DFT results

When β-Al1.25Ga0.75O3/β-Al1.5In0.25Ga0.25O3, (010) orientation, at the in-plane lattice constant of β-Al1.25Ga0.75O3 is calculated with a dielectric-dependent hybrid+SOC (remark: this method failed a lab check: barrier for holes), the valence band offset (β-Al1.25Ga0.75O3 relative to β-Al1.5In0.25Ga0.25O3) is 0.123 eV.
We ran r²SCAN+rVV10 on a film of Y2C(0001) [R-3m] on HfSiO4(100) [I4_1/amd] (remark: this method failed a lab check: work of separation) and found that its work of separation (WoS) is 1.82 J m-2.
When PbSnO3/PbZrO3, (001) orientation, at the in-plane lattice constant of PbSnO3 is calculated with a dielectric-dependent hybrid+SOC, the valence band offset (PbSnO3 relative to PbZrO3) is -0.291 eV, the theoretical Eg(PbSnO3) is 3.003 eV and the theoretical Eg(PbZrO3) is 3.475 eV.
We ran r²SCAN+rVV10 on F-43m InSb(100) on I41/a HfGeO4(001) and found that its work of separation (WoS) is 0.55 J m-2, its minimum interfacial distance is 2.32 Å and its interface dipole is -0.01 eV.